| Compound | Space group | System | Method | Remark | Result |
|---|---|---|---|---|---|
| the reaction Al(CH3CH(CH2)CH3)3* + TiI4* → Al(CH3CH(CH2)CH3)3I* + TiI3* on Al-terminated γ-TiAl(110) | - | - | optB88-vdW//rev-vdW-DF2 | this method puts whole depositions too far uphill; an adsorbed state has a lower form, perhaps behind a barrier | reaction energy with each species adsorbed separately -1.47 eV |
| AlSb | F-43m | coherent twin boundary on (111), a rotation twin, with 2×10²⁰ free electrons per cm³ | PBEsol on r²SCAN geometries | not checked against measurements | fault energy per unit area 9.0 mJ/m² |
| amorphous-phase InGaZnO$_{4}$ | - | O atom (bonded to 1 In, 1 Ga and 1 Zn; 2.27 Å from the defect) at interstitial H (charge +1; as a hydroxyl; nearest metals Zn at 2.2 Å, Ga at 2.3 Å, In at 2.4 Å, In at 2.6 Å and Zn at 2.7 Å) | HSE06 on r²SCAN geometries | such values missed their lab check; a learned potential made the glass | electric quadrupole coupling constant C_Q of the O-17 nucleus 4.57 MHz |
| Rh(C$_{2}$H$_{4}$)$_{2}$ adsorbed on the Al/Rh-terminated RhAl(110) surface | - | - | rev-vdW-DF2 | this method missed its lab check | E$_{f}$ [reference phases: Rh(s), CH$_{4}$(g), H$_{2}$(g)] 3.23 eV |
| Ti(HN(CH3)2)CpN adsorbed on N/Ti-terminated TiN(100) | - | - | rev-vdW-DF2 | - | largest C-C bond length inside the adsorbate 1.44 Å |
| interstitial H near the interface of amorphous HfO2 on amorphous SiO2 | - | 4.0 Å into the amorphous HfO2 from interface 2, bonded to 1 O at charge +1, bonded to 3 Hf at charge -1 | HSE06 | one site in one model | total spin moment in charge state +1 0.00 μB; shortest interatomic distance from the H atom to a bonded neighbour, O, charge state +1 0.974 Å; IAO-based partial atomic charge on H at total charge +1 0.39 e |
| rutile (TiO$_{2}$)_12 cell with Sc occupying 3 of the Ti sites and 1 of the interstitial sites | - | lowest in energy of the configurations sampled, zero-stress P1 structure, undistorted rutile axes a ≤ b, monodomain at 0 K with strain held fixed | r²SCAN+rVV10 with PBEsol's Born charges and ε∞ | this method missed its lab check; the rutile cell can't hold a distortion that may lower it; undoped rutile TiO2 comes out much too soft | ⟨ε$_{s}$⟩ 60.4; static dielectric constant along a 46.9; static ε$_{r}$ along b 58.8; c-axis static dielectric constant 75.6 |
| a-In-Ga-Zn-O (In:Ga:Zn = 1:3:2) containing an O_i defect | - | charge -2, as an oxide ion, with O bonded to Ga at 1.96 Å, Zn at 2.03 Å, Zn at 2.08 Å, In at 2.17 Å | r²SCAN | a learned potential made the glass | wavenumber of the highest harmonic normal mode of the defect in a frozen host 546 cm⁻¹; QTAIM charge of that O atom -1.32 e |
| the reaction CH3N(CH2)CH2CH2N(CH3)CH3* → CH3N(CH3)CH2CH2NCH3* + CH2* on Ni/Si-terminated NiSi(111) | - | - | optB88-vdW//rev-vdW-DF2 | not checked against measurements | reaction energy with each species adsorbed separately -0.96 eV |
| a single Ni adatom on Ni(111) under 1.5% of biaxial tension | - | - | transition-state theory on r²SCAN+rVV10 with RPBE's prefactor | not checked against measurements | single-path hopping rate in the most favourable direction at 25 °C 6.1e+10 s⁻¹ |
| the gas-phase reaction AsH2(NEt2) → AsH + HNEt2 | - | - | CCSD(T)//PBE0-D3(BJ) | not checked against measurements; the products need a change of spin | single-step enthalpy barrier at 298 K 167.1 kJ mol⁻¹ |
| isolated neutral Cd–I atom pair | - | different orbitals for different spins, lowest state found | scalar-relativistic LDA | unlike r2SCAN's | number of spin-up minus spin-down electrons with the atoms 0.8 Å apart 1 |
| amorphous In-Zn oxide (In:Zn = 1:3) | - | O atom (bonded to 1 In and 4 Zn at 2.00 to 2.47 Å), defect-free, quenched sample 3 | HSE06 on r²SCAN geometries | such values missed their lab check; a learned potential made the glass | electric quadrupole coupling constant C_Q of the O-17 nucleus 1.88 MHz |
| monoclinic HfO2 | P21/c | Si on Hf's site, in the growth that favours it most, with chemical potentials relative to the elements of 0 eV for Si and -2.11 eV for Hf | r²SCAN with HSE06 band edges | not checked against measurements | formation energy (E$_{F}$ = E$_{g}$/2) 2.78 eV |
| α-cristobalite SiO$_{2}$(101) with 4.9 Q³ silanols/nm² | - | C atom (in C6H20InN3; bonded to 3 H and N; 1.5 Å above the adsorbate-free surface's top heavy atom; one of 5 alike) of reacted In(NMe2)3 (turned into C6H20InN3 (with H2 from the slab, on O)), surface concentration Γ = 0.61 nm⁻² | r²SCAN ΔSCF on r²SCAN+rVV10 geometries | not checked against measurements; other products may be lower | core-level C 1s binding-energy shift (relative to C bonded to 3 H and N in gaseous In(NMe2)3) 1.14 eV; initial-state part of the C 1s shift (relative to C bonded to 3 H and N in gaseous In(NMe2)3) 1.69 eV; final-state (screening) part of the C 1s shift (relative to C bonded to 3 H and N in gaseous In(NMe2)3) -0.55 eV |
| decomposition of CHOH* to COH* and H* on the Sc/Si-terminated (010) surface of ScSi indexed with c < a < b | - | - | harmonic transition-state theory on optB88-vdW//rev-vdW-DF2 | the same calculation in rev-vdW-DF2 missed its lab check on barriers; the program warned about an electronic state | log₁₀(k_−1/s⁻¹), reverse step, per site with θ = 1 for each reacting adsorbate, T = 300 °C 4.6 |
| CF3 adsorbed on Ir(111), with a quarter layer of O in fcc hollows (2×2) | - | coverage 0.98 per nm², intact | r²SCAN+rVV10 | not checked against measurements; a bond of the surface opens | electronic adsorption energy ΔE$_{ads}$, exothermic negative -2.56 eV |
| RuTi | Pm-3m | vacancy-mediated migration of Co, substitutional on the Ru site, paired with V_Ru | RPBE on r²SCAN geometries | not checked against measurements | vacancy–solute binding energy, positive for attraction 0.12 eV |
| adsorbed SiF$_{3}$ on Si-terminated C54-TiSi$_{2}$(111) | - | - | r²SCAN+rVV10//rev-vdW-DF2 | the same calculation in rev-vdW-DF2 missed its lab check | formation energy E$_{f}$ with respect to gaseous HF, SiH$_{4}$ and H$_{2}$ -4.60 eV |
| dissociative electron attachment to gas-phase SiH$_{3}$(NC$_{4}$H$_{8}$) yielding SiH$_{2}$(NC$_{4}$H$_{8}$)⁻ + H | - | ligand: pyrrolidino | CCSD(T)//ωB97X-D3(BJ) | not checked against measurements | reaction threshold energy from thermochemistry at 0 K 2.62 eV |
| ZnMe2 adsorbed on hydroxylated β-Ga2O3(010), with 5.8 terminal OH and 5.8 bridging OH per nm² | - | coverage 0.73 per nm², reacted: split into ZnCH3 (on O) and CH3 (on Ga), 1 Zn-C bond opened | ωB97M-V//r²SCAN+rVV10 | not checked against measurements; other products may be lower | reaction energy for chemisorption from the gas, with reaction at the surface (negative = exothermic) -1.39 eV |
| bare W(110) | - | surface W atom (bonded to 10 W, and to N of the adsorbate; 0.1 Å above the adsorbate-free surface's top heavy atom; one of 2 alike) beside intact adsorbed N2H4, coverage 0.88 per nm² | PBEsol ΔSCF on r²SCAN+rVV10 geometries | its lab check passed, but had no case like this | binding energy E$_{b}$ of the tungsten 4f7/2 level with respect to the Fermi energy after calibration to one experimental line 31.27 eV; ΔBE(W 4f7/2) vs. the substrate peak -0.12 eV |
| otherwise H-saturated Si(110) | - | reaction Si2H6(g) → SiH3* + SiH3* (dissociative adsorption; SiH3 goes to the Ge atom and SiH3 to the Si atom) at two bonded surface atoms (bare Si and bare Ge), 1.25 nm² slab cell | transition-state theory on HSE06-D3(BJ)//r²SCAN+rVV10 with a CCSD(T) cluster correction | r2SCAN+rVV10 missed its lab check on barriers | base-10 logarithm of the per-site rate (s⁻¹, per free site) of barrier crossing from the gas at 1 Torr and 400 °C -0.7; base-10 logarithm of the per-site rate (s⁻¹, per free site) of barrier crossing from the gas at 1 Torr and 600 °C -0.2; base-10 logarithm of the per-site rate (s⁻¹, per free site) of barrier crossing from the gas at 1 Torr and 800 °C 0.2; base-10 logarithm of the per-site rate (s⁻¹, per free site) of barrier crossing from the gas at 1 Torr and 1000 °C 0.4; log10 of the rate coefficient in s⁻¹ for crossing the barrier out of the adsorbed state at 400 °C 7.0; log10 of the rate coefficient in s⁻¹ for crossing the barrier out of the adsorbed state at 600 °C 8.1 |
| wurtzite AlN with Zn on 4.17% of the cation sites and Ta on 2.08% of the cation sites | - | stress-free, one quasi-random Al45Zn2TaN48 cell | LDA | not checked against measurements | unit-cell parameter a 3.102 Å; c-axis lattice constant 4.960 Å |